Computed values

According to ωB97X-D3(BJ), the gas-phase abstraction MoH2(EtCp)2 + CH3 → MoH2(cyclo[C(CHCH3)CHCHCHCH])(EtCp) + CH4 has a C-H distance (reacting bond in the first reactant) of 1.10 Å, a C-H Mayer bond order (reacting bond in the first reactant) of 0.94, a Hirshfeld charge on the Mo in the first reactant of 0.35 e and a Hirshfeld charge on the C at the reaction site in the first reactant of -0.07 e.